Computed values

Formula  Case  Method  Remark  ¹⁷O NMR quadrupolar coupling parameter C_Q [MHz]  EFG tensor asymmetry
InGaZnO<sub>4</sub> (amorphous)  O atom (neighbours Ga at 1.86 Å (which has 5 O), Ga at 2.01 Å (5 O), In at 2.11 Å (5 O); H at 2.21 Å; 2.21 Å from the defect) at an O vacancy holding one H (charge -1; as H on metal; the missing O was bonded to 1 In, 1 Ga and 1 Zn; nearest metals In at 1.5 Å, Ga at 1.6 Å, Ga at 2.6 Å, Ga at 3.5 Å and Ga at 3.6 Å)  HSE06 on r2SCAN geometries  such values missed their lab check; a learned potential made the glass; the structure isn't a minimum in HSE06; metals trap two of the electrons, and in HSE06 such forms are almost never as stable as charge +1; the sign means little, as η is near 1  -2.95  0.94